{"formula": "Nb diffusion along the Σ17 (530)[001] symmetric tilt grain boundary in bcc Mo", "xc": "r2SCAN", "remark": "this method missed its lab check", "segregation energy from its most stable site in bulk Mo (negative if bound) [eV]": -0.21}